DFT results

- defect complex of C_O and F near the interface of amorphous Al₂O₃ on amorphous InGaZnO₄, in the amorphous InGaZnO₄, 1.2 Å away from interface 1: HSE06 (remark: one site in one model; the defect moves or rebonds away from this site; its depth differs with its charge; this method missed its lab check) isotropic part of the C1̄3 hyperfine tensor on the atom with the most spin, charge state +2 13.8 MHz
- single Al adatom on monolayer WSe₂ under 3% of biaxial tension: rev-vdW-DF2 (remark: the same calculation in r2SCAN+rVV10 missed its lab check on metal adatoms) adsorption energy relative to the free atom (negative = bound) -1.277 eV
- non-crystalline In–Ga–Zn oxide with [In]:[Ga]:[Zn] = 1:4:1, Ga atom (bonded to 4 O; to 5 O without the defect; 2.26 Å from the defect) at an O vacancy (charge +2; the missing O was bonded to 3 Ga; nearest metals Ga at 2.3 Å, Ga at 2.3 Å, Ga at 2.9 Å, Zn at 3.0 Å and Ga at 3.0 Å): LAK on r2SCAN geometries (remark: such values missed their lab check; a learned potential made the glass; includes a lasting rearrangement of the glass; the sign means little, as η is near 1) ⁷¹Ga C_Q -14.1 MHz
- polar o-phase (Pca21) Hf₀.₅Zr₀.₅O₂ (001) film with 6 layers of metal ions and vacuum on both sides, polar axis: c, cation order: alternating Hf/Zr planes, H₂O uptake per face: 3 per 26 Å² cell, face labels: by as-cut polarization: r2SCAN+rVV10 (remark: not checked against measurements; the film left that phase as it relaxed, and what it became depends on the search) effective coordination number (ECoN) of cation layer 1 from the positive polar face 6.7, effective coordination number (ECoN) of cation layer 6 from the positive polar face 6.8